* (101) BaCaPb surface in P4/nmm, tetragonal, slab thickness = 13.3 Å: DFT (r2SCAN) average nearest-neighbor distance ⟨d_NN⟩ 3.340 Å, separation of the film's two opposite outermost atomic planes 13.04 Å, minimum distance between any two atoms 3.115 Å
* InGa4P5 in R3m, rhombohedral: DFT (r2SCAN) cell volume per atom 21 A^3/atom
* Cu2ZnSnS4 in Pmn21, Te substituting for S (site 1 of 3), 1 in 16: DFT-PBEsol substitutional energy 1.0 eV
* (11-20) FePd3 surface in R-3m, rhombohedral, slab thickness = 4.1 Å: DFT-PBEsol E_surf 2.0 J/m2
* (100) Mg3Si2 surface in P43212, tetragonal, slab thickness = 5.2 Å: HSE12s (remark: doubtful: it includes the strain energy of another functional's geometry) E_surf 0.7 J/m2
* Y2Cu4GaAl3 in C222, Ge substituting for Al (4-fold site), 1 in 9: DFT-PBEsol substitutional energy -0.1 eV
* (100) Al2BP3 surface in Imm2, orthorhombic, slab thickness = 9.0 Å: DFT (LDA) ionization energy 5.7 eV
* (010) Ba2CaTaO6 surface in C2/m, monoclinic, slab thickness = 11.9 Å: HISS (remark: doubtful: it includes the strain energy of another functional's geometry) E_surf 1.0 J/m2
* Np2SO in P4/mmm, tetragonal: DFT-PBEsol bulk modulus K 134 GPa
* Zr2TiPd3GeSi2 in Imm2, orthorhombic: hybrid DFT (HSE06) lowest photon energy hν with α ≥ 10 μm⁻¹ 1.856 eV, reflectance at 589 nm 53.65 %, 589 nm refractive index 5.862, extinction coefficient k at 589 nm 1.871, 193 nm refractive index 1.913, extinction coefficient k at 193 nm 2.540
* foordite (tin niobate), vanadium substitutional on niobium, site fraction 1/8: PET-MAD-S 1.6 (machine-learned potential) substitutional energy 1.7 eV
* YPtZnAl2 in I4mm, tetragonal, neutral yttrium vacancy defect, 25-atom simulation cell: DFT (r2SCAN) DOS within ~0.4 eV of E_F 0.461 states/eV per atom
* Sr2ZnPBi in Cmc21, Te substituting for P, 25% Te: DFT-PBEsol calculated energy gap between occupied and unoccupied states 0.000 eV
* Sr2Ag2PBi in P3m1, (11-20) surface, 4.6 Å film: hybrid DFT (HSE06) ionization energy 3.6 eV
* Ti4BiN2S in P-6m2, hexagonal, zirconium substitutional on titanium (site 1 of 2), site fraction 1/16: DFT-PBEsol DOS within ~0.4 eV of E_F 0.530 states/eV per atom
* Ca2BiI in R-3m, rhombohedral, sulfur substitutional on iodine, site fraction 1/7: DFT (r2SCAN) unit cell dimension a 4.612 Å, lattice parameter c 22.49 Å, average of the 6 shortest interatomic distances from the doping site 3.084 Å, relative change in volume per atom -4.229 %
* Ca2MnSbO6 in C2/m, As substituting for Sb, 1 in 4: HISS (remark: not the ground state) calculated largest energy gap near the Fermi level 3.282 eV, calculated energy gap between occupied and unoccupied states 3.282 eV, M_tot per cell 16 μ_B, maximum spin magnetic moment on a single atom 3.485 μ_B
* WMoPd4 in P4/mmm, Ta substituting for W, 1 in 9: hybrid DFT (HSE06) (remark: doubtful: it includes the strain energy of another functional's geometry) substitutional energy -1.2 eV
* Pb2HfTiO6 in Cm, monoclinic: hybrid DFT (HSE06) calculated largest energy gap near the Fermi level 3.848 eV, calculated energy gap between occupied and unoccupied states 3.848 eV
* Hf2Ge in I4/mcm, tetragonal, gallium substitutional on germanium, site fraction 1/8: DFT-PBEsol substitutional energy 0.7 eV
* Ni2AgTe3 in P-3m1, neutral Ag-on-Ni antisite (next to 6 Te), 36-atom cell, from the pure elements: MACE-MPA-0 (machine-learned potential) formation energy E_f 0.6 eV
* Ga3BN2P2 in P3m1, trigonal, neutral nitrogen vacancy defect (next to 4 Ga), 32-atom simulation cell: r2SCAN+D4 DOS within ~0.4 eV of E_F 0.101 states/eV per atom
* CaZnSbH in R3m, (11-20) surface, 8.6 Å film: hybrid DFT (HSE06) CBM depth below vacuum 2.8 eV
* Sn3Ge7Si2 in C2, monoclinic, neutral germanium vacancy defect (site 6 of 6), 36-atom simulation cell: DFT (r2SCAN) mean outward NN displacement Δr around the defect -0.224 Å, largest displacement magnitude among host-lattice atoms 0.415 Å